We ran r²SCAN on HSE06 geometries on interstitial Fe in α-Al2O3 (space group R-3c) (charge -1, spin 1/2, about C1 symmetry, nucleus: Al with 4 O at 1.79 to 2.04 Å and 1 Fe at 2.16 Å, 2.16 Å from the atom with the most spin) (remark: this charge is never the stable one; the isotropic part lacks core polarization) and found that its ²⁷Al Fermi contact coupling A_iso is -227 MHz and its axial hyperfine coupling constant b of ²⁷Al with A∥ = a + 2b is -6.62 MHz.

When a Ge substitutional on Al in wurtzite AlN (space group P63mc) (charge 0, spin 1/2, about Cs symmetry, nucleus: Al with 4 N at 1.86 to 1.90 Å, 3.17 Å from the atom with the most spin, mean of 2 alike) is calculated with HSE (remark: this charge is never the stable one; rough, as it's sensitive to the k-mesh; the isotropic part lacks core polarization), the ²⁷Al Fermi contact coupling A_iso is 11.6 MHz and the axial hyperfine coupling constant b of ²⁷Al with A∥ = a + 2b is 1.29 MHz.

We ran HSE on an Al substitutional on Si in hafnon (HfSiO4) (charge +1, spin 1, about C2 symmetry, nucleus: Al with 4 O at 1.68 to 1.79 Å, part of the defect, 1.79 Å from the atom with the most spin) (remark: a lower, rearranged state exists; the isotropic part lacks core polarization) and found that its ²⁷Al Fermi contact coupling A_iso is -22.3 MHz and its axial hyperfine coupling constant b of ²⁷Al with A∥ = a + 2b is 0.84 MHz.

When an Al substitutional on Ga paired with a Zn-on-Ga antisite defect in InGaZnO4 (space group P2/m) (Ga and Zn ordered in rows, charge 0, spin 1/2, about Cs symmetry, nucleus: Al with 5 O at 1.81 to 1.93 Å, part of the defect, 1.84 Å from the atom with the most spin) is calculated with DD-PBE0 on HSE06 geometries (remark: the isotropic part lacks core polarization), the ²⁷Al Fermi contact coupling A_iso is -26.0 MHz and the axial hyperfine coupling constant b of ²⁷Al with A∥ = a + 2b is 1.01 MHz.